Computed values

At the HSEsol+SOC level, ScRhCuSi₂ [F222] shows a mean atomic volume of 14.6 Å^3/atom.